DFT results

## Fe diffusion along the Σ5 (210)[001] symmetric tilt grain boundary in fcc Cu
PBEsol results
remark: the same calculation in r2SCAN missed its lab check
segregation energy from its most stable site in bulk Cu (negative if bound): -0.03 eV